Simulation summary

Calculations on HfSn3Se2S6 (C2/m) with r2SCAN+rVV10 yield an enthalpy of mixing ΔH_mix from the P-3m1 end members Sn2SeS3 and Hf2SeS3 of 50.60 meV atom⁻¹.